Calculated properties

Calculations on CuNiFe4O8 (C2/m) with r²SCAN+U yield a mass density of 5.36 g/cm^3 and an energy above the lowest-energy combination of other phases of 19 meV atom⁻¹. Experiment gives Cu0.5Ni0.5Fe2O4 (alloy, spinel, Fd-3m) a density of 5.36 g/cm³ (ceramic, 298 K, X-ray density, X-ray diffraction).

Calculations on RbNa5P2 (Immm) with LAK yield a mass density of 1.84 g/cm^3 and an energy above the lowest-energy combination of other phases of 31 meV atom⁻¹.

With r²SCAN+rVV10, we obtain for rock-salt RbBr a mass density of 3.42 g/cm^3, an energy above the lowest-energy combination of other phases of -312 meV atom⁻¹ and an E_coh of 3.14 eV atom⁻¹. Measurements on RbBr (Fm-3m) find a density of 3.35 g/cm³ (cubic, 298 K) and a cohesive energy of 141.6 kcal/mol (298 K).

With r²SCAN+rVV10, we obtain for SnAsPS (Pmn21) a mass density of 4.63 g/cm^3, an energy above the lowest-energy combination of other phases of 48 meV atom⁻¹ and an E_coh of 3.50 eV atom⁻¹.

Calculations on LiCoAs (P4/nmm) with DFT-r2SCAN yield a mass density of 5.44 g/cm^3, an energy above the lowest-energy combination of other phases of -9 meV atom⁻¹ and a density of states at the Fermi level of 0.54 per eV per atom.

With DFT-PBE, we obtain for Sr2IrH5 (I4mm) a mass density of 5.48 g/cm^3 and an E_coh of 3.33 eV atom⁻¹. Measurements on Sr2IrH5 (fluorite-type metal lattice, Fm-3m) find a density of 5.46 g/cm³.

With DFT-r2SCAN, we obtain for Cs4Ni2Co2O9 (P-3m1) a mass density of 4.21 g/cm^3, an energy above the lowest-energy combination of other phases of 93 meV atom⁻¹ and an E_coh of 4.06 eV atom⁻¹.

Calculations on GaAlTe2 (Cm) with r²SCAN+rVV10 yield a mass density of 4.71 g/cm^3 and an E_coh of 3.38 eV atom⁻¹.

With DFT-r2SCAN, we obtain for NaMn2SbSe (I41md) a mass density of 4.42 g/cm^3, an energy above the lowest-energy combination of other phases of 21 meV atom⁻¹ and an E_coh of 3.20 eV atom⁻¹.

With r²SCAN+rVV10, we obtain for TlAgHgO2 (C2/c) (NSP calculation) a mass density of 9.92 g/cm^3 and an E_coh of 2.85 eV atom⁻¹.

With DFT-r2SCAN, we obtain for LiMgAlO3 (C2/m) a mass density of 3.55 g/cm^3 and an E_coh of 5.52 eV atom⁻¹.

Calculations on Nb2PtC (P63/mmc) with DFT-r2SCAN yield a mass density of 11.39 g/cm^3, an energy above the lowest-energy combination of other phases of 106 meV atom⁻¹ and a density of states at the Fermi level of 0.75 per eV per atom.